| Formula | System | Theory | Remark | S 2p core-level shift (CLS) referenced to the ideal bulk crystal [eV] |
|---|---|---|---|---|
| 2H-molybdenum disulfide | interstitial H atom (Hᵢ), 2H polytype, at the measured lattice, charge -1, atom: S with 3 Mo at 2.39 to 2.41 Å, 4.5 Å from the defect | PBEsol ΔSCF on r²SCAN geometries | such values missed their lab check, which had only other elements | -0.44 |